Computed values

With r2SCAN, we obtain for ordered Sr₀.₅Ca₀.₅RuO₃ (space group I-42m, No. 121) a density of states within about 0.2 eV of the Fermi energy of 0.293 states/eV per atom, a spin polarization around the Fermi energy of -92.86 % and a maximum atom-resolved spin moment of 1.457 μ_B.
Calculations on TiReSe₃Te (space group P3m1, No. 156) (under 6 GPa) with r2SCAN+rVV10 yield a density of states within about 0.2 eV of the Fermi energy of 0.639 states/eV per atom.
Calculations on Sr2FeNbO6 (space group P4/mmm) with PBEsol yield a density of states within about 0.2 eV of the Fermi energy of 0.275 states/eV per atom, a spin polarization around the Fermi energy of -40.62 % and a maximum atom-resolved spin moment of 2.849 μ_B.
Calculations on SnBi (space group I-4m2, No. 119) (biaxial ε_∥ = +3.6%, (100) plane) with WC yield a density of states within about 0.2 eV of the Fermi energy of 0.520 states/eV per atom and an average electron speed at the Fermi level of 12.01 10⁵ m/s.